Computed values

Ag5CuV2O8 (P1, #1) was studied in DFT-r2SCAN, where its ρ_calc equals 6.23 g/cc, its energy relative to competing phases equals 21 meV atom⁻¹ and its cohesive energy (E_coh) equals 4.43 eV per atom.